Compound & Case & Method & Remark & Adsorption energy (negative if bound) [eV] \\
\hline
SiH₂Cl₂ adsorbed on the clean anatase TiO₂(001) surface & non-dissociative adsorption, θ = 0.78 nm⁻² & r2SCAN+rVV10 & not checked against measurements; partly dissociated, with a bond stretched by over 18%; the real surface's reconstruction is left out; the surface is metastable, as it has a lower form; at best metastable, as a reacted form is lower in r2SCAN+rVV10 & -2.00 \\
N₂ adsorbed on (CH₃)₃CN-precovered Mo(110) with 2.9 (CH₃)₃CN per nm² & 1.75 nm² surface supercell & optB88-vdW//rev-vdW-DF2 & the same calculation in rev-vdW-DF2 missed its lab check on clean surfaces & -1.37 \\
Zr(NMe2)4 adsorbed on hydroxylated wurtzite ZnO(0001), with 5.6 bridging OH per nm² & non-dissociative adsorption, θ = 0.92 nm⁻² & rev-vdW-DF2//r2SCAN+rVV10 & not checked against measurements; the slab has an unscreened polarization field; a bond of the surface opens & -2.70 \\
MeOH adsorbed on Ge(110), with one H on each top Ge atom & non-dissociative adsorption, θ = 0.74 nm⁻² & ωB97M-V//r2SCAN+rVV10 & not checked against measurements & -0.24 \\
hexafluorobutadiene adsorbed on bare GaN(10-10) & non-dissociative adsorption, θ = 1.01 nm⁻² & RPBE-D3//r2SCAN+rVV10 & not checked against measurements & -2.59 \\
WCl₅ on the clean bixbyite In₂O₃(111) surface & non-dissociative adsorption, θ = 0.56 nm⁻² & rev-vdW-DF2//r2SCAN+rVV10 & not checked against measurements; the gap nearly closes, so it's sensitive to the cell and method; at best metastable, as a reacted form is lower in r2SCAN+rVV10 & -2.71 \\
SiH₂Cl₂ on Cp-covered CoSi(100) (mixed Co/Si termination, initially 1.9 Cp ligands per nm²) & 1.56 nm² surface supercell & RPBE//rev-vdW-DF2 & the same calculation in rev-vdW-DF2 missed its lab check on clean surfaces & -0.76 \\
adsorbed CO on bare amorphous HfO₂ & non-dissociative adsorption, θ = 0.84 nm⁻² & r2SCAN+rVV10 & not checked against measurements; one small patch, and a learned potential made the glass & -0.82 \\